DFT results

We ran DFT-HSE06 on Pd3Au in I4/mmm (remark: without LO-TO splitting) and found that its highest optical phonon frequency at Γ is 195 cm⁻¹.

We ran DFT (LDA) on monoclinic Ga4Co6VMn in C2/m (remark: doubtful: it includes the strain energy of another functional's geometry) and found that its energy of mixing ΔE_mix (reference states: MnCo3Ga2 and VCo3Ga2, both in space group Cmmm) is -13.74 meV atom⁻¹.

We ran PET-OMAD-S (machine-learned potential) on hexagonal SnSi3 in P-6m2 and found that its elastic constant C44 is 29.32 GPa, its ν_H is 0.283, its empirical Vickers hardness estimate is 5.380 GPa, its polycrystalline longitudinal sound velocity is 5.702 km s⁻¹, its polycrystalline transverse sound velocity is 3.135 km s⁻¹ and its θ_D^el is 364.6 K.

When tetragonal PdRu2W in P4/mmm is calculated with DFT-PBEsol, the bulk modulus K is 316 GPa.

When monoclinic Fe10VMn in C2/m is calculated with DFT-PBEsol (remark: doubtful), the magnetization M is 1.73 Bohr magnetons per atom.

We ran DFT-r2SCAN on A15 AlV3 (under uniaxial strain of +1.5% in the [110] direction) and found that its average volume per atom is 13.7 A^3/atom.

We ran PET-OMat-S (machine-learned potential) on tetragonal SnSi2 in I-4m2 ((001)-plane biaxial strain: +2%) and found that its E_strain is 6.582 meV atom⁻¹ and its direction-averaged in-plane stress σ_ip (positive for tension) is 2.044 GPa.

When trigonal VW3Hf2C6 in P3m1 is calculated with DFT-PBEsol, the DOS near E_F (about ±0.4 eV) is 0.401 states/eV per atom.